Simulation summary

[PBEsol] LaAu2ZnCd [F222]: volume = 21.5 Å³/atom
[HSE03] TiZrS3Se [Cm]: theoretical smallest direct gap = 0.835 eV
[PBEsol] MoRu2Si [P4/mmm]: formation energy = -0.40 eV/atom
[SevenNet-l3i5 (machine-learned potential)] HfZrSn2O8 [C2]: shear modulus (Hill average) = 68.16 GPa, Young's modulus (Hill average) = 179.1 GPa, highest zone-centre vibration of the computed cell = 687.2 cm⁻¹, energy of mixing from ZrSnO4 and HfSnO4 in the C2/c structure = 0.489 meV/atom, Poisson's ratio (Hill average) = 0.314, longitudinal speed of sound in a polycrystal = 5.812 km/s